cubic barium difluoride (space group Fm-3m) / MS2 / bulk modulus 59 GPa; vs measured: bulk modulus 57.6 GPa